| formula | space group | method | volume [Å³ per atom] |
|---|---|---|---|
| YSbO₄ | P2₁/c | MACE-MPA-0 (machine-learned potential) | 13.5 |